sapphire (Al2O3), Ir_Al, charge +2, spin 1, about C1 symmetry, nucleus: O with 3 Al at 1.88 to 2.04 Å and 1 Ir at 1.93 Å, 1.93 Å from the atom with the most spin by PBEsol on HSE06 geometries → isotropic ¹⁷O hyperfine coupling a -3.29 MHz, axial ¹⁷O hyperfine coupling b (A∥ = a + 2b) -11.1 MHz, quadrupole coupling eQVzz/h of ¹⁷O -4.52 MHz, net spin on the atom (in its Voronoi cell) 0.139 electrons
a-InZnO (In:Zn = 1:2), O atom (neighbours Zn at 1.91 Å (which has 3 O), Zn at 2.00 Å (5 O), Zn at 2.04 Å (4 O), Zn at 2.20 Å (5 O); 2.49 Å from the defect) at an O vacancy holding one H (charge +1; as H on metal; the missing O was bonded to 4 Zn; nearest metals Zn at 1.8 Å, Zn at 1.8 Å, Zn at 2.0 Å, Zn at 2.4 Å and Zn at 3.1 Å) by r2SCAN ΔSCF (remark: not checked against measurements; a learned potential made the glass; without the cell's charged background, about 0.2 eV higher per unit of positive charge) → core-level O 1s binding-energy shift (relative to its element's mean in the defect-free film) 0.23 eV
clean Ir(111) surface, band of the rock of CH3 bonded to C (mixed with the twist of CH2 bonded to C and Ir; twist of CH2 bonded to C and Zn; the highest in wavenumber of 3 such; 2 modes per cell) at the reacting site after the step ZnEt2 → ZnEt* + Et*, computational cell 1.0 nm² in area by r2SCAN+rVV10 (remark: not checked against measurements; noisy force constants; the product may have lower forms) → infrared intensity (per cell, field normal to the surface) 0.0 km/mol
amorphous InGaZnO_x (In/Ga/Zn molar ratio 1/4/1), O atom (of a hydroxyl; neighbours Ga at 1.94 Å (which has 5 O), Ga at 1.95 Å (5 O); H at 0.969 Å; 0.97 Å from the defect) at interstitial H (charge +1; as a hydroxyl; nearest metals Ga at 2.5 Å, Ga at 2.6 Å, Ga at 2.6 Å, Ga at 3.1 Å and Ga at 3.2 Å) by r2SCAN with half a core hole (remark: such values missed their lab check; a learned potential made the glass) → shift of the onset of the O K-edge absorption (relative to the same atom without the defect) 1.18 eV, shift of the centroid of the O K-edge absorption (relative to the same atom without the defect) 0.89 eV
bare SrO-terminated tetragonal SrTiO3(001), etch step CH2F2(g) → CH2F (on 1 O and 1 Sr) + F (on 2 Sr), with the surface's Ti-O and Sr-O parted (CH2F2 breaking its C-F bond), periodic surface cell, 1.21 nm² in area by ωB97M-V//r2SCAN+rVV10 (remark: not checked against measurements) → activation barrier (from the adsorbed state) 2.13 eV, transition-state energy (relative to the separated reactants) 1.59 eV, reverse barrier 3.92 eV
AlSb [F-43m], recoiling Al atom, bonded to 4 Sb, 144-atom cell at 0 K, kicked along [-1 -0.72 0.65], 11° from pointing at a bonded neighbour, on a line that passes 0.5 Å from the Sb atom 2.6 Å ahead, one trajectory after a recoil of 18.8 eV by RPBE on r2SCAN geometries (remark: not checked against measurements; run without spin, though a magnetic state lies lower) → energy stored in the relaxed damage 3.51 eV
perovskite SrTiO3 with 4 Nd for Sr and 4 Al for Ti in 8 formula units, one quasi-random cell, stress-free by r2SCAN+rVV10 (remark: not checked against measurements) → energy relative to 0.5 perovskite SrTiO3 + 0.5 perovskite NdAlO3 99.8 meV per formula unit
first intermediate formed when aqueous H3PO4 cleaves the Si-N bond of the silicon nitride model cluster SiF3-NHSiH3, 6 further explicit waters, etchant at 1 mol/L, associative path; at this point: adduct by ωB97M-V/SMD//B3LYP-D4 → Si-N Wiberg bond order (bond to the leaving group) 0.77, intrinsic atomic orbital charge on the central Si 1.96 e, intrinsic atomic orbital charge on the leaving N -1.18 e, Si-O Wiberg bond order (new bond) 0.61
a-SiO2 on a-InGaZnO4 (model 2), O atom (bonded to 1 Zn at 1.91 Å and 2 In at 2.10 to 2.23 Å; 2.7 Å from the defect's centre; 1.5 Å into the amorphous InGaZnO4 from the interface) at Cu on Ga's site with added H (charge 0; spin moment 1 μB; 3.6 Å into the amorphous InGaZnO4 from the interface) in a stack by r2SCAN ΔSCF on HSE06 geometries (remark: atoms' shifts narrowly missed their lab check; one small model of the interface; the mean of any spin-split line; a lower structure may be missing) → core-level O 1s binding-energy shift (relative to the same atom without the defect) -0.62 eV
Ti(CH3)* → Ti(CH2)* + H* on the Si/Ti-terminated C54-TiSi2(131) surface (lattice parameters a < b < c) by optB88-vdW//rev-vdW-DF2 (remark: the same calculation in rev-vdW-DF2 missed its lab check) → activation barrier from the adsorbed reactant 1.06 eV
GaSb [F-43m], B on Ga's site at the Ga core of the 90° Shockley partial, Burgers vector 1/6⟨112⟩, line along ⟨110⟩, glide plane (111), core structure: glide set, with the double-period reconstruction, one defect per 17.3 Å of line by r2SCAN (remark: this method missed its lab check in Si) → binding energy to the dislocation (positive if they attract, Fermi level 0.07 eV above the valence band) 0.44 eV, binding energy to the dislocation (positive if they attract, Fermi level 0.37 eV above the valence band) 0.44 eV
reaction Co(acac)2* → Co(CH3C(O)CHC(CH2)O)(acac)* + H* on Co/Si-terminated CoSi(100) precovered with 1.9 acac per nm², 1.56 nm² cell, acac: acetylacetonate by rev-vdW-DF2 (remark: this method missed its lab check on clean surfaces' barriers; it binds differently on the clean surface) → energy of the transition state less that on the clean surface, both relative to the gas 2.48 eV